Calculated properties

Q: What does r2SCAN give for Nb6ZnSn in Cmmm?
A: The shear modulus is 57.5 GPa, the Young's modulus is 155 GPa, the Poisson ratio is 0.35, the density is 8.63 g/cm³, the hydrostatic bulk modulus is 168 GPa and the universal anisotropy index is 2.3.

Task: estimate the r2SCAN result for tetragonal FeRh$_{2}$Zn in P4/mmm.
Answer: shear modulus 96.1 GPa, Young's modulus 250 GPa, Poisson ratio 0.30, density 10.2 g/cm³, hydrostatic bulk modulus 208 GPa and universal anisotropy index 0.36

Task: estimate the r2SCAN result for tetragonal AlGa$_{7}$Sr$_{2}$ in P$\bar{4}$m2.
Answer: shear modulus 32.2 GPa, Young's modulus 81.8 GPa, Poisson ratio 0.27, density 5.47 g/cm³, hydrostatic bulk modulus 58.5 GPa and universal anisotropy index 0.27

Q: What does r2SCAN give for hexagonal As$_{3}$CaGeRh$_{6}$ in P$\bar{6}$m2?
A: The shear modulus is 71.3 GPa, the Young's modulus is 190 GPa, the Poisson ratio is 0.33, the density is 9.32 g/cm³, the hydrostatic bulk modulus is 186 GPa and the universal anisotropy index is 0.14.